Computed values

gaseous PtCl(cod), name: chloro(1,5-cyclooctadiene)platinum by ωB97M-V//ωB97X-D3(BJ) (remark: not checked against measurements) → IE_ad 6.76 eV
reaction Ni(CH2CHCH2)(Cp)* → Ni(CH2CHCH2)* + (Cp)* on Ni/Si-terminated NiSi(111) precovered with 3.5 CH3 per nm², 1.16 nm² cell by harmonic transition-state theory on RPBE//rev-vdW-DF2 (remark: the layer rearranges into a higher form than its reference, and a lower one may exist; the barrier may be far too high, as the path may not begin at the reactant's lowest pose; may be too fast, as any rise to the separated fragments isn't counted; the reactant is unbound in this method, so this means little) → log10 k_fwd (s⁻¹) at 200 °C 1.4, log10 k_fwd (s⁻¹) at 300 °C 3.4, log10 k_fwd (s⁻¹) at 400 °C 4.7
initially unpassivated cubic TaN(100) with hydrogen adsorbed to an areal density of 20.8 atoms/nm², 0.77 nm² cell by rev-vdW-DF2//r2SCAN+rVV10 (remark: a rebuilt layer, which a real surface needn't reach; r2SCAN+rVV10's magnetism here may be an artefact; the slab may be too thin; the starting surface has a lower form) → E_vac − EF 4.50 eV, modification-induced work function change, ΔΦ 0.98 eV
pristine Rh(111), ordered monolayer of the alkyne C8H6 (R-C≡CH → RCC* + ½ H2, R = phenyl), 3.22 molecules per nm², 1 per cell by BEEF-vdW on rev-vdW-DF2 geometries (remark: not checked against measurements) → energy of reaction per attached molecule starting from the unfunctionalised substrate and the gas (negative if downhill) -1.76 eV, bare-surface work function Φ0 5.37 eV
wurtzite GaN, vacancy on the N sublattice adjacent to a substitutional Mn impurity at the Ga site, net spin 3 μB at charge +2 and 4 μB at charge +1 by DFT-r2SCAN → ΔQ (+2/+1) 3.36 amu^½ Å, peak atomic displacement for the +2/+1 charge-state pair 0.24 angstrom
cubic SiC (3C, F-43m) with 3.12% of the carbon atoms replaced by thallium (1.5×10²¹ cm⁻³), periodic array of neutral dopants, at the undoped r2SCAN lattice, no spin-orbit coupling by TASK on r2SCAN geometries (remark: not checked against measurements; one dopant per cell can't show mixed charge states) → free carriers per dopant in the host bands 0.00
β-Si3N4(0001) with 6.0 NH2/nm² and 6.0 NH/nm², band of the C-N stretch of N bonded to C and Mo (mixed with the Mo-N stretch of N bonded to C and Mo; the higher in wavenumber of 2 such; one mode per cell) at the reacting site after the step N-H* + Mo(NtBu)2(NMe2)2 → N-Mo(NtBu)2(NMe2)* + HNMe2, 1.5 nm² cell by r2SCAN+rVV10 (remark: such values missed their lab check in r2SCAN+rVV10; the product may have lower forms) → ω_harm 1276 cm^-1, harmonic wavenumber ν̃ of the deuterated analogue (D instead of H) 1274 cm^-1
quartz (SiO2) in P3221, Na in an interstitial position adjacent to a substitutional C impurity at the O site, charge 0, spin 1/2, about C1 symmetry, nucleus: Si with 3 O at 1.60 to 1.65 Å and 1 C at 1.85 Å, part of the defect, 1.85 Å from the atom with the most spin by PBEsol on HSE06 geometries → spin-up minus spin-down electron count in the atom's Voronoi cell 0.015 electrons
(001)-oriented polar orthorhombic Hf0.5Zr0.5O2 (space group Pca2_1) between short-circuited titanium-terminated TiN(111) electrodes, 8 cation planes thick, ordered alloy, rock-salt TiN strained to fit the film, abrupt single-domain model, polarization counted from cubic fluorite, with Mo in place of the metal of the electrode's first plane at its top interface, polarized away from the top interface, at the interface that the polarization points away from by r2SCAN+rVV10 (remark: not checked against measurements; the film became distorted at an interface) → d_int (last cation plane of the film to first plane of the electrode) 2.64 angstrom, buckling Δz of the first electrode plane 0.21 angstrom, total Bader charge in the interface-side half of the electrode slab 3.69 e/nm², mean Bader charge on the outermost oxygen atoms of the film -1.27 e, furthest extent of the film's oxygen beyond its last cation layer towards the electrode 1.64 angstrom
TiI2* → TiI* + I* on Si/Ti-terminated Ti5Si3(0001) by harmonic transition-state theory on rev-vdW-DF2 (remark: this method missed its lab check on barriers; the program warned about an electronic state) → log10 of the reverse rate coefficient in s⁻¹ per surface site at 300 °C, for unit coverages of the reacting species 7.3
interstitial H in amorphous In-Ga-Zn oxide (In:Ga:Zn = 3:1:1), mean over samples, Fermi level at the conduction band minimum, against ½H2 by HSE06 (relaxed in HSE06) (remark: a learned potential made the glass; the activation energy is too high, to judge by measurements) → sum of the lowest formation energy and the long-range migration barrier, charge +1 0.03 eV
outward diffusion of F at the Si/Ti-terminated C54-TiSi2(131) surface, axes a < b < c, the most weakly bound atom of an adsorbed layer of 5.4 F atoms/nm² (4 per cell), with the others left on the surface, from its most stable site 2.15 to 4.3 Å deep to that up to 2.15 Å deep by r2SCAN+rVV10 + harmonic transition-state theory on rescaled rev-vdW-DF2 geometries and vibrations (remark: not checked against measurements; metastable, as a structure with a displaced host atom lies lower; the saddle leads to a state with a displaced host atom) → common logarithm of the first-order rate constant (s⁻¹) at 200 °C -1.7, common logarithm of the first-order rate constant (s⁻¹) at 300 °C 0.8, common logarithm of the first-order rate constant (s⁻¹) at 400 °C 2.6